DFT results

formula	space group	case	theory	calculated band gap [eV]
TiAs2S6	R3, No. 146	-	HSE06+D3	2.23
SrAu2Al3	P6/mmm, No. 191	-	HSE12	0.00
Nb2ZnC	P63/mmc, No. 194	-	SCAN+rVV10	0.00
TiSnS4	P3m1, No. 156	(0001) biaxial strain, ε∥ = -3%, ε⊥ = 0	r²SCAN+D3(BJ)	0.39
Sc6Bi2PS3	C2/m, No. 12	-	WC	0.00
Sr4Te3	R-3m, No. 166	at 0.5 GPa	PBEsol	0.00
ordered Ge0.5Sn0.5	P-6m2, No. 187	-	HSE06	0.00
Cd2PtAg	Pmmm, No. 47	cell parameters taken from Mg2PtAg	HSE06	0.00